Calculated properties

the (100) Pt2Au2Cu3 surface (space group P-1) (8.1 Å film) was studied in r2SCAN, where its mean density of states in a window of roughly ±0.2 eV centred on EF equals 0.496 states/eV per atom. Within PBEsol, the (101) MoRu3Al2 surface (space group P4/mmm) (8.5 Å film) is found to have a mean density of states in a window of roughly ±0.2 eV centred on EF of 0.754 states/eV per atom. Within LDA, a film, in (001) orientation, of Ir6NiGa5 (about 13 Å thick ({110} on the underlying cubic axes), with Cd for the outermost Ga) is found to have a mean density of states in a window of roughly ±0.2 eV centred on EF of 0.752 states/eV per atom and a maximum spin magnetic moment on a single atom of 0.001 Bohr magnetons. the (110) Ca2LaY surface (space group P4mm) (10.5 Å film) was studied in r2SCAN+SOC, where its mean density of states in a window of roughly ±0.2 eV centred on EF equals 1.359 states/eV per atom.